Simulation summary

r2SCAN+rVV10 predicts that the band of the Si-O stretch of OH bonded to Si (mixed with the motion of the slab's own bonds; 2 modes per cell) at the reacting site before the step O-HfCl3* + tBuOH → O-HfCl2(OtBu)* + HCl (earlier: HfCl4 binds at O-H and loses Cl as HCl) on SiO<sub>2</sub>(101) (α-cristobalite, 4.9 single silanols/nm²) (lateral cell size 1.6 nm²) (remark: such values missed their lab check in r2SCAN+rVV10) has a minimum harmonic wavenumber among the band's modes of 967 cm-1, a highest harmonic frequency in the band of 988 cm-1, a harmonic IR band position for out-of-plane polarization of 973 cm-1 and a harmonic wavenumber for an electric field parallel to the surface of 983 cm-1. r2SCAN+rVV10 gives the band of the antisymmetric deformation of GeH3 bonded to Si (4 modes per cell) at the reacting site after the step Ge2H6(g) → GeH3* + GeH3* (at an adatom and the nearest rest atom (bare Si and bare Si)) on clean Si(111)-2×2 with adatoms (1.5 nm² cell) (remark: the product may have lower forms) a minimum harmonic wavenumber among the band's modes of 871 cm-1 and a highest harmonic frequency in the band of 878 cm-1. r2SCAN+rVV10 predicts that the band of the antisymmetric deformation of CH3 bonded to Si (6 modes per cell) at the reacting site after the step O-H* + SiMe3(NMe2) → O-SiMe3* + HNMe2 on Si<sub>0.5</sub>Ge<sub>0.5</sub>(100) with OH bonded to each dimer's Si and H bonded to its Ge, alternating from side to side along the dimer row (lateral cell size 1.2 nm²) (remark: one random arrangement of the alloy; the product may have lower forms) has a minimum harmonic wavenumber among the band's modes of 1429 cm-1 and a highest harmonic frequency in the band of 1454 cm-1. r2SCAN+rVV10 predicts that the band of the rock of CH3 bonded to N (the higher in wavenumber of 2 such; 4 modes per cell) at the reacting site after the step Hf(NMe2)4 → Hf(NMe2)3* + NMe2* on bare AlN(10-10) (lateral cell size 0.9 nm²) (remark: the product may have lower forms) has a minimum harmonic wavenumber among the band's modes of 1223 cm-1, a highest harmonic frequency in the band of 1275 cm-1, a harmonic IR band position for out-of-plane polarization of 1268 cm-1 and a harmonic wavenumber for an electric field parallel to the surface of 1250 cm-1. r2SCAN+rVV10 predicts that the band of the symmetric Mo-O stretch of O bonded to C and two Mo (2 modes per cell) at the reacting site after the step Ru(dmbd)(CO)3 → Ru(dmbd)(CO)2* + CO* (dmbd = 2,3-dimethylbutadiene) on pristine Mo(110) slab (lateral cell size 1.1 nm²) (remark: such values missed their lab check in r2SCAN+rVV10; the product may have lower forms) has a minimum harmonic wavenumber among the band's modes of 352 cm-1 and a highest harmonic frequency in the band of 371 cm-1. r2SCAN+rVV10 gives the band of the bend of CH bonded to two C and Ru (the 4th highest in wavenumber of 4 such; 6 modes per cell) at the reacting site after the step O-H* + Ru(EtCp)(dmpd) → O-Ru(EtCp)* + Hdmpd (dmpd = 2,4-dimethylpentadienyl) on hydroxylated monoclinic HfO2(-111), with 2.3 terminal OH and 2.3 bridging OH per nm² (1.3 nm² cell) (remark: such values missed their lab check in r2SCAN+rVV10; the product may have lower forms) a minimum harmonic wavenumber among the band's modes of 818 cm-1, a highest harmonic frequency in the band of 915 cm-1 and a harmonic IR band position for out-of-plane polarization of 867 cm-1. r2SCAN+rVV10 gives the band of the rock of CH3 bonded to Si (mixed with the bend of OH bonded to two Al; the highest in wavenumber of 3 such; 3 modes per cell) at the reacting site before the step O-SiMe3* + AlMe3 → O-AlMe2* + SiMe4 (earlier: SiMe3(NMe2) binds at O-H and loses NMe2 as HNMe2) on (0001)-oriented α-Al<sub>2</sub>O<sub>3</sub> with a hydroxylated surface (15.3 bridging OH sites/nm²) (lateral cell size 1.4 nm²) (remark: such values missed their lab check in r2SCAN+rVV10) a minimum harmonic wavenumber among the band's modes of 808 cm-1 and a highest harmonic frequency in the band of 852 cm-1. r2SCAN+rVV10 predicts that the band of the skeletal bend at C bonded to three C and Pt (the higher in wavenumber of 2 such; 2 modes per cell) at the reacting site after the step Pt(MeCp)Me3 → C9H15Pt* + H* (Pt(MeCp)Me3 dissociates at a C-H bond of the ring's methyl) on O/Ir(111) at θ = 1/4 ML, fcc hollow sites, (2×2) (lateral cell size 1.0 nm²) (remark: such values missed their lab check in r2SCAN+rVV10; the product may have lower forms) has a minimum harmonic wavenumber among the band's modes of 637 cm-1 and a highest harmonic frequency in the band of 660 cm-1. r2SCAN+rVV10 gives the band of the rock of CH3 bonded to Si (the higher in wavenumber of 2 such; 3 modes per cell) at the reacting site after the step SiMe3(NMe2) → SiMe3* + NMe2* on pristine Rh(111) slab (lateral cell size 1.0 nm²) (remark: such values missed their lab check in r2SCAN+rVV10; the product may have lower forms) a minimum harmonic wavenumber among the band's modes of 815 cm-1 and a highest harmonic frequency in the band of 836 cm-1. r2SCAN+rVV10 gives the band of the C-H stretch of CH3 bonded to N (the highest in wavenumber of 3 such; 3 modes per cell) at the reacting site after the step O-H* + Hf(NMe2)4 → O-Hf(NMe2)3* + HNMe2 on MgO(111) covered with bridging OH at 13.1 per square nanometre (lateral cell size 0.9 nm²) (remark: such values missed their lab check in r2SCAN+rVV10; the product may have lower forms) a minimum harmonic wavenumber among the band's modes of 3067 cm-1 and a highest harmonic frequency in the band of 3080 cm-1. r2SCAN+rVV10 predicts that the band of the antisymmetric Zr-O stretch of OH bonded to two Zr (2 modes per cell) at the reacting site after the step O-H* + HfCl4 → O-HfCl3* + HCl on hydroxylated m-ZrO<sub>2</sub>(001) with 7.5 bridging OH/nm² (lateral cell size 1.1 nm²) (remark: such values missed their lab check in r2SCAN+rVV10; the product may have lower forms; less sure, as it couples to atoms that were held) has a minimum harmonic wavenumber among the band's modes of 520 cm-1 and a highest harmonic frequency in the band of 532 cm-1. r2SCAN+rVV10 predicts that the band of the bend of CH bonded to two C and two Ru (the 3rd highest in wavenumber of 3 such; 2 modes per cell) at the reacting site after the step RuCp2 → C10H9Ru* + H* (RuCp2 dissociates at a C-H bond of a ring) on pristine Ru(0001) slab (lateral cell size 1.0 nm²) (remark: such values missed their lab check in r2SCAN+rVV10; the product may have lower forms) has a minimum harmonic wavenumber among the band's modes of 736 cm-1 and a highest harmonic frequency in the band of 751 cm-1. r2SCAN+rVV10 predicts that the band of the torsion of CH3 bonded to Si (mixed with the skeletal bend at Si bonded to three C and O; 2 modes per cell) at the reacting site after the step O-H* + SiMe3(NMe2) → O-SiMe3* + HNMe2 on 4H-SiC(0001) passivated with one OH group per surface silicon (lateral cell size 1.0 nm²) (remark: an idealized termination; the product may have lower forms; less sure, as it couples to atoms that were held) has a minimum harmonic wavenumber among the band's modes of 312 cm-1 and a highest harmonic frequency in the band of 324 cm-1. r2SCAN+rVV10 predicts that the band of the antisymmetric deformation of CH3 bonded to N (mixed with the antisymmetric deformation of CH3 bonded to C; scissor of CH2 bonded to C and N; 7 modes per cell) at the reacting site after the step Hf(NEtMe)4 → Hf(NEtMe)3* + NEtMe* on clean (100) face of germanium with p(2×2)-ordered buckled dimers (lateral cell size 1.3 nm²) (remark: the product may have lower forms) has a minimum harmonic wavenumber among the band's modes of 1447 cm-1 and a highest harmonic frequency in the band of 1494 cm-1. r2SCAN+rVV10 gives the band of the antisymmetric Hf-N stretch of NH2 bonded to Hf (2 modes per cell) at the reacting site before the step N-H* + N-Hf(NH2)3* → (N)2Hf(NH2)2* + NH3 (earlier: HfCl4 binds at N-H and loses Cl as HCl, then NH3 replaces the grafted group's Cl with NH2, releasing HCl (three times)) on NH<sub>2</sub>/NH-terminated β-Si<sub>3</sub>N<sub>4</sub>(0001) (6.0 NH<sub>2</sub> nm⁻², 6.0 NH nm⁻²) (lateral cell size 1.5 nm²) (remark: such values missed their lab check in r2SCAN+rVV10; less sure, as it couples to atoms that were held) a minimum harmonic wavenumber among the band's modes of 494 cm-1, a highest harmonic frequency in the band of 520 cm-1, a harmonic IR band position for out-of-plane polarization of 494 cm-1 and a harmonic wavenumber for an electric field parallel to the surface of 516 cm-1. r2SCAN+rVV10 predicts that the band of the umbrella of CH3 bonded to N (mixed with the antisymmetric deformation of CH3 bonded to Si; 2 modes per cell) at the reacting site after the step SiMe3(NMe2) → SiMe3* + NMe2* on clean (010) surface of the β polymorph of Ga<sub>2</sub>O<sub>3</sub> (lateral cell size 1.4 nm²) (remark: such values missed their lab check in r2SCAN+rVV10; the product may have lower forms) has a minimum harmonic wavenumber among the band's modes of 1445 cm-1 and a highest harmonic frequency in the band of 1463 cm-1.